| Formula | System | Functional | Remark | K-valley conduction band edge Ec relative to the vacuum level on the upper side [eV] | Layer 1 character of the conduction-band minimum (bottom layer = 1) [%] | Layer 2 character of the conduction-band minimum (bottom layer = 1) [%] | Layer 3 character of the conduction-band minimum (bottom layer = 1) [%] | Layer 4 character of the conduction-band minimum (bottom layer = 1) [%] | Layer 5 character of the conduction-band minimum (bottom layer = 1) [%] |
|---|---|---|---|---|---|---|---|---|---|
| 5-layer stack of WS2 in AbA CaC AcA BaB AbA stacking | registry given bottom first, anions in caps | HSE06 on r2SCAN+rVV10 geometries | not checked against measurements | -3.803 | 0.00 | 0.00 | 0.00 | 100 | 0.00 |